Computed values

ωB97M-V//ωB97X-D3(BJ) run on gaseous IrF3, name: iridium trifluoride finished: spin degeneracy of the electronic ground state = 3
rev-vdW-DF2 run on the reaction cyclo[CH(SiH)CHCHCHCH]* → cyclo[CH(Si)CHCHCHCH]* + H* on Si-terminated Mo3Si(110) finished: silicon-hydrogen distance in the activated complex (bond being broken) = 2.39 angstrom, magnitude of the imaginary frequency at the transition state in the rigid-slab approximation = 429 cm-1, total net Bader charge of the adsorbed species in the TS geometry = -0.27 e, ΔZPE‡ (forward) = -0.07 eV